| crystal | symmetry | method | N(E) within ~0.2 eV of EF [states/eV per atom] | Hill-averaged shear modulus GH [GPa] | Young's modulus (Voigt–Reuss–Hill average) [GPa] | Voigt-Reuss-Hill Poisson ratio ν_VRH | polycrystalline P-wave velocity [km s⁻¹] | transverse acoustic velocity vT in polycrystalline form [km s⁻¹] |
|---|---|---|---|---|---|---|---|---|
| NbW2C2N | Amm2 | PBEsol | 0.139 | 264.0 | 642.9 | 0.218 | 7.437 | 4.468 |